DFT (PBE) gives Fe4Pt3Pd (Cmmm) a maximum distance from Pd to its first-shell neighbors of 2.723 Å.
DFT (PBE) gives cubic intermetallic SrZrPt4 (F-43m) a theoretical E_g of 0.00 eV.
DFT (PBE) predicts that CdZnO2 (P3m1) has a K_0 of 102 GPa.
r2SCAN meta-GGA predicts that cubic intermetallic OsRhAl2 (Fm-3m) has a N(E) within ~0.2 eV of E_F of 0.268 states/eV per atom, a mean carrier speed at the Fermi energy of 9.268 10⁵ m/s, a G_VRH of 137.3 GPa, an E_VRH of 344.6 GPa, an elastic stiffness coefficient c11 of 415.9 GPa and an elastic stiffness coefficient c12 of 143.5 GPa.
DFT-LDA gives trigonal PbZnSSe (P3m1) an effective mass of electrons of 0.35 mₑ.
SevenNet-0 (machine-learned potential) gives tetragonal LuPb2AsS6 (P4/mmm) (remark: without LO-TO splitting) a highest optical phonon frequency at Γ of 389 1/cm.
r2SCAN+rVV10 gives trigonal ordered WReSe0.5Te3.5 (P3m1) a N(E) within ~0.4 eV of E_F of 0.418 states/eV per atom.
DFT (PBEsol) predicts that WN (F-43m) has a volumetric mass density of 13.35 g/cm³, an average nearest-neighbour interatomic distance of 2.000 Å, an a-axis lattice constant of 4.618 Å and a minimum W–neighbor distance d_min of 2.000 Å. Measurements on WN (phase not stated) find a density of 15940 kg/m³, or 15.94 g/cm³.
DFT (PBEsol) gives monoclinic intermetallic TiNbMo2 (P2/m) a wavenumber of the lowest-lying optical phonon at the Brillouin zone centre (negative if imaginary) of 167.9 1/cm.
PBE+U predicts that AgFeTiO4 (Imma) has a theoretical gap between occupied and unoccupied bands at the sampled k-points (may overestimate the band gap, reported as 0 below 0.1 eV) of 0.96 eV.
DFT (PBE) gives PtAgCuAl (Pmmm) (+2.4% uniaxial strain along [001]) a cell volume per atom of 14.9 Å³ per atom.
DFT (PBEsol) gives rhombohedral lead tin titanium oxide (Pb2SnTiO6) (R3m) a direction-averaged hole mass m_h (harmonic mean) of 0.739 mₑ.
MACE-MPA-0 (machine-learned potential) predicts that orthorhombic NbOS (Cmmm) has a cell volume per atom of 15.9 Å³ per atom.
DFT (PBE) predicts that hexagonal tantalum niobium nitride (Ta2NbN3) (P-62m) (+1% uniaxial strain along [0001]) has a N(E) within ~0.4 eV of E_F of 0.107 states/eV per atom.
DFT (PBEsol) gives WVGeSi3 (Cm) a formation enthalpy of -0.39 eV/atom.
Tersoff (force field) predicts that trigonal GeSi2 (P3m1) has a cell volume per atom of 20.8 Å³ per atom.
PBE0 predicts that rhombohedral manganese tin titanium oxide (Mn2SnTiO6) (R3) has a theoretical E_g of 3.00 eV.
DFT-LDA gives rhombohedral ordered Zr0.5Ti0.5Ge (R-3m) a formation enthalpy of -0.69 eV/atom.
DFT (PBE) predicts that tetragonal vanadium cadmium germanide (VCd2Ge) (P4/mmm) has a magnetic moment of 0.55 μ_B/atom.
DFT (PBEsol) predicts that tetragonal Cu2CdSiSe4 (I-4) (+0.5% uniaxial strain along [001]) has an effective mass of electrons of 0.06 mₑ.
PBEsol+D3(BJ) gives gamma-copper monochloride a theoretical minimum direct band gap of 0.593 eV. As measured, it has a band gap of 3.43 eV (zincblende, 4.2 K, direct).
revPBE gives PtAgCu2 (P4/mmm) a N(E) within ~0.2 eV of E_F of 0.282 states/eV per atom.
rev-vdW-DF2 gives monoclinic Si4Sb3Br3 (P2_1/m) a cell volume per atom of 29.5 Å³ per atom.
DFT (PBE) predicts that trigonal tin titanium sulfide (SnTiS4) (P3m1) has a direction-averaged hole mass m_h (harmonic mean) of 0.236 mₑ.